First-principles data

| compound | space group | method | partial DOS of Nb 4d states at EF per eV and Nb atom | partial DOS of Cu 3d states at EF per eV and Cu atom | partial DOS of Ge 4s states at EF per eV and Ge atom | partial DOS of Ge 4p states at EF per eV and Ge atom |
|---|---|---|---|---|---|---|
| NbCuGe | P4/nmm | DFT (r2SCAN) | 0.41 | 0.031 | 0.004 | 0.056 |